DFT results

According to optB88-vdW//r2SCAN+rVV10, the reaction MoO2Cl2 → MoO2Cl* + Cl* at a full inhibitor layer of 3-hexyne (bound by hexyne → C6H9* + ½ H2; 3.2 per nm²), less one molecule per cell, on bare (0001) face of ruthenium (1.57 nm² cell) (remark: not checked against measurements) has a ΔE, separated reactants → adsorbed products of -2.23 eV.

At the harmonic transition-state theory on RPBE//rev-vdW-DF2 level, the reaction SiCl2I2* → SiCl2I* + I* on Ni-terminated δ-Ni2Si(100) (axes b < a < c) (remark: a bond is so stretched that an adsorbate may be little more than its pieces; the barrier may be too low, as DFT didn't follow the whole path) shows a log10 of the reverse rate constant in s⁻¹ at 300 °C, per site at unit coverages of -4.2.

According to DFT (PBEsol), rock-salt Al0.83Sc0.17N doped with 12.5 at.% In (cation basis) (stress-free, one quasi-random Al34Sc8In6N48 cell) (remark: not checked against measurements) has a lattice parameter a of 4.220 angstrom.

At the r2SCAN meta-GGA level, a Ga atom (bonded to 4 O; to 5 O without the defect; 2.98 Å from the defect) at interstitial H (charge -1; as a hydroxyl; nearest metals Ga at 2.3 Å, Ga at 2.4 Å, Ga at 3.0 Å, Ga at 3.0 Å and Ga at 3.1 Å) in amorphous InGaZnO4 with a low mass density of 5.53 g cm⁻³ (remark: not checked against measurements; a learned potential made the glass; metals trap two of the electrons, and in HSE06 such forms are almost never as stable as charge +1; includes a lasting rearrangement of the glass; without the cell's charged background, about 0.2 eV higher per unit of positive charge; with the core hole its sign may differ) shows a Ga 1s binding energy shift without final-state effects, relative to the Ga average in the defect-free film of 0.63 eV and a Ga 1s BE shift (initial state only, same atom, defective minus pristine) of 0.26 eV.

According to PBE0-D3(BJ), the gas-phase reaction Al(Me-amd)I2 → Al(CH3)I2 + CH3NCNCH3 (Me-amd: N,N'-dimethylacetamidinate) (remark: a bond opens before this saddle, over an unknown barrier) has a TS imaginary mode frequency (absolute value) of 420 cm-1, a TS bond distance of the cleaving C–C bond of 2.086 angstrom, a length of the breaking Al-N bond in the transition state of 1.84 angstrom and a transition-state Al–C distance for the bond being formed of 2.074 angstrom.

At the a collision-limit estimate on ωB97M(2)//PBE0-D3(BJ) level, the gas-phase reaction Ge(NEtMe)2 → Ge(NEtMe) + NEtMe (remark: not checked against measurements) shows a common logarithm of an upper bound on the high-pressure-limit rate constant in s⁻¹ at 200 °C of -11.6, a common logarithm of an upper bound on the high-pressure-limit rate constant in s⁻¹ at 300 °C of -5.9 and a common logarithm of an upper bound on the high-pressure-limit rate constant in s⁻¹ at 400 °C of -2.0.

According to DLPNO-CCSD(T)/CBS//B3LYP-D4 plus ωB97M-V/SMD solvation, the aqueous cleavage of the Si-Si bond of SiH3-SiH3 (a cluster model of silicon) by acid hydrolysis with H3O⁺ (3 further explicit waters, etchant at 1 mol/L, direct path with no adduct) (remark: this method missed its lab check; the change with temperature is unreliable; probably too high, as the hydronium must stay beside the bond) has a per-bond log10 TST rate (rate in s⁻¹) for 1 M etchant at T = 80 °C of -15.9 and a per-bond log10 TST rate (rate in s⁻¹) for 1 M etchant at T = 160 °C of -12.2.

According to RPBE//rev-vdW-DF2, the reaction CH3N(CH)CH3* → CH3N(C)CH3* + H* on Co(0001) (remark: the top lies below the separated reactants or products) has an activation energy (Ea) relative to the adsorbed reactant state of -0.10 eV.

At the rev-vdW-DF2 level, interstitial Pt inside the layer in free-standing monolayer 1T-PtSe2 (remark: the same atoms are lower as another defect; not checked against measurements) shows a formation energy for charge state q = 0, with μ_Pt from face-centered cubic Pt of 2.74 eV, a formation energy of the neutral defect under Pt-rich conditions of 2.74 eV and a formation energy of the neutral defect under Se-rich conditions of 3.62 eV.

At the RPBE//rev-vdW-DF2 level, the (111) surface of titanium disilicide (TiSi2) (space group #70) (outer planes as cut: Si/Si/Si/Si at depths of 0.0/0.9/1.2/2.2 Å, axes: 4.8 × 8.3 × 8.5 Å) (remark: not checked against measurements) shows an E_vac − EF of 4.41 eV. Measurements on TiSi2 (Fddd) find a work function of 3.95 eV.

According to RPBE//rev-vdW-DF2, the reaction CH2CO* → CHCO* + H* on Rh(111) has an activation energy (Ea) relative to the adsorbed reactant state of 0.40 eV and a transition-state energy referenced to the vapour-phase reactant of -0.41 eV.

At the r2SCAN meta-GGA level, Mo (space group Im-3m) (in shear on (112) along [11-1], other stresses relaxed) (remark: past the first instability in r2SCAN) shows a strain energy at 28% shear strain of 360.8 meV/atom, a strain energy at 31.5% shear strain of 433.1 meV/atom, a strain energy at 35% shear strain of 508.6 meV/atom, a strain energy at 38.5% shear strain of 585.8 meV/atom and a strain energy at 42% shear strain of 661.5 meV/atom.

At the r2SCAN+rVV10 level, an uncharged 180° domain wall in an SnS-type monolayer of SnS (at +2% strain along the armchair axis with the other axis held, started between two rows, two walls per 10 cells) (remark: not checked against measurements; the wall may be at a saddle, and functionals differ widely) shows a wall line energy γDW (negative values indicate a preference for stripes) of 69.13 meV/Å, a wall width (from the steepest gradient between rows) of 3.2 Å and a polar displacement ratio u_max/u0 (peak between walls over uniform layer) of 1.01.

At the HSE06 on r2SCAN geometries level, a Ga atom (bonded to 4 O; 3.53 Å from the defect) at interstitial H (charge -1; as a hydroxyl; nearest metals Zn at 2.2 Å, Zn at 2.7 Å, In at 2.7 Å, Zn at 2.7 Å and Zn at 2.8 Å) in amorphous 1:1:4 indium-gallium-zinc oxide (remark: such values missed their lab check; a learned potential made the glass; it may ionize in a larger cell; metals trap two of the electrons, and in HSE06 such forms are almost never as stable as charge +1) shows a ⁷¹Ga quadrupolar coupling constant C_Q of 15.5 MHz.

At the r2SCAN on r2SCAN+rVV10 geometries level, a surface Hf atom (bonded to 6 O; 0.8 Å below the adsorbate-free surface's top heavy atom) beside intact adsorbed acetic acid on pristine monoclinic HfO2(001) (coverage 0.95 per nm²) (remark: the surface is metastable, as it has a lower form; at best metastable, as a reacted form is lower; a bond of the surface opens) shows a ground-state partial charge on Hf from Bader analysis of 2.65 e and a Bader charge on core-ionised Hf, counting the hole's positive charge of 2.79 e.

At the r2SCAN meta-GGA level, S on O's site next to Zr on Si's site in alpha-quartz SiO2 (space group P3221) (charge 0, atom: Zr with 3 O at 1.93 to 1.94 Å and 1 S at 2.40 Å, part of the defect) shows a ground-state q_Bader(Zr) of 2.51 e.

According to scalar-relativistic r2SCAN, the Ba–Re pair (neutral atoms, isolated) (lowest electronic state found, positive if the Re end is positive) has a dipole moment at R = 0.4 Å of -1.78 D, a dipole moment at R = 0.45 Å of -3.01 D, a dipole moment at R = 0.5 Å of -3.51 D, a dipole moment at R = 0.6 Å of -4.31 D, a dipole moment at R = 0.7 Å of -4.70 D and a dipole moment at R = 0.8 Å of -4.31 D.

According to r2SCAN meta-GGA, a Zn atom (bonded to 4 O at 1.85 to 2.03 Å) in amorphous Ga-Zn oxide (Ga:Zn = 1:5) (defect-free, quenched sample 1) (remark: such values missed their lab check; a learned potential made the glass) has a zinc-67 quadrupolar coupling C_Q of -24.1 MHz and an EFG tensor asymmetry of 0.63.

At the r2SCAN+rVV10 level, the reaction Si-H* + MoO2Br2 → Si-Br* + MoHO2Br on Si(100)-(2×1), with one H on each dimer atom (1.18 nm² cell) shows an interatomic distance across the newly formed Si–Br bond in the relaxed product of 2.25 angstrom.

At the r2SCAN+rVV10 level, Sb-doped wurtzite AlN with Sb on 4.17% of cation sites (stress-free, one quasi-random Al46Sb2N48 cell) shows a volume per cation of 21.26 Å³, a ratio of the c to the a lattice parameter of 1.619 and an average internal parameter u of 0.3858.

According to r2SCAN+rVV10, the reaction Si-OH + HF → Si-F + H2O of one molecule with one Si-OH bond in amorphous SiO2 with one OH group per six Si atoms (Si36O75H6 model) (at one 1.61 Å bond picked as typical, with the attacked Si bonded to 4 O, and the leaving O to 1 H and 1 Si at an angle of 119° to the bond) (remark: this method missed its lab check on reaction energies; the glass is a bond-switching model) has a reaction Gibbs energy including by-product desorption to the gas phase at 25 °C and 1 bar of each gas of -0.31 eV, a reaction Gibbs energy including by-product desorption to the gas phase at 400 °C and 1 bar of each gas of -0.35 eV and a reaction Gibbs energy including by-product desorption to the gas phase at 900 °C and 1 bar of each gas of -0.38 eV.

According to r2SCAN meta-GGA, hafnium(III) nitride (HfN) (space group #225) (in tension along [100], other stresses relaxed) (remark: not checked against measurements; approximate; only a few wavevectors were tested) has a critical true stress σc (phonon instability occurs first) of 29.9 GPa and a nominal tensile strain at the onset of instability of 8.4 %.

According to PBEsol ΔSCF on r2SCAN+rVV10 geometries, a C atom (bonded to H and 2 O) of intact adsorbed HCOOH on adsorbate-free Ir (111) facet (coverage 0.98 per nm²) has a C 1s binding energy (referenced to the Fermi level, calibrated to one measured line) of 287.39 eV.

At the HSE06 on r2SCAN geometries level, an H atom (of a hydroxyl; nearest O at 1.007 and 1.59 Å; its O has Zn at 1.96 Å (which has 4 O), Zn at 2.06 Å (4 O), In at 2.27 Å (6 O)) at interstitial H (charge -1; as a hydroxyl; nearest metals In at 2.3 Å, Zn at 2.4 Å, Zn at 2.6 Å, In at 2.7 Å and Zn at 2.7 Å) in amorphous In-Zn-O with In:Zn = 1:3 (remark: such values missed their lab check, which had only other elements; a learned potential made the glass; it may ionize in a larger cell; metals trap two of the electrons, and in HSE06 such forms are almost never as stable as charge +1) shows a C_Q(²H) of 0.177 MHz and an EFG tensor asymmetry of 0.06.